gaseous WFCl2, name: dichlorofluorotungsten / r2SCAN-D4//ωB97X-D3(BJ) (remark: the doublet is spin-contaminated, so the true gap may differ much) / electronic energy of the S = 1/2 state relative to the S = 3/2 state 0.29 eV
gaseous ZrCp(OH)⁻, quartet, anion of: (cyclopentadienyl)(hydroxo)zirconium / r2SCAN-D4//ωB97X-D3(BJ) (remark: a ground state's spin is unsure) / electronic energy of the S = 1/2 state relative to the S = 3/2 state 0.05 eV